| compound | space group | case | theory | remark | surface energy [J/m²] |
|---|---|---|---|---|---|
| HfPd2Cu | I4/mmm, no. 139 | (1 0 0) facet, 7.9 Å film | HSE | doubtful: it includes the strain energy of another functional's geometry | 2.0 |
| Nb5Al | Cmmm, no. 65 | (0 1 0) facet, 6.8 Å film | GGA-PBEsol | - | 2.7 |